Calculated properties

orthorhombic AlNi4 (Imma, no. 74) by LDA => density of states within about 0.2 eV of the Fermi level 1.070 states/eV per atom, spin polarisation near the Fermi level -26.81 %, largest spin moment on one atom 0.186 μB
Zr2ZnAl (I4/mmm) by PBEsol+SOC => density of states within about 0.2 eV of the Fermi level 0.776 states/eV per atom, mean Fermi velocity 3.835 10⁵ m/s
LaAgZn2 (Fm-3m), (110) surface, 4.8 Å film by r²SCAN+SOC => density of states within about 0.2 eV of the Fermi level 0.551 states/eV per atom
orthorhombic MoNi2(001) slab (Cmcm, no. 63), slab thickness = 6.2 Å by PBEsol => density of states within about 0.2 eV of the Fermi level 0.844 states/eV per atom
ScPtNiGa (P63mc) by HSEsol => density of states within about 0.2 eV of the Fermi level 0.535 states/eV per atom
hexagonal AsCaCu(11-20) slab (P-6m2, no. 187), slab thickness = 10.2 Å by LDA => density of states within about 0.2 eV of the Fermi level 0.215 states/eV per atom
W2IrPt (P4/mmm) by LDA => density of states within about 0.2 eV of the Fermi level 0.583 states/eV per atom, mean Fermi velocity 5.003 10⁵ m/s
monoclinic NiRu4Si5(100) slab (C2/m, no. 12), slab thickness = 5.9 Å by LDA => density of states within about 0.2 eV of the Fermi level 0.655 states/eV per atom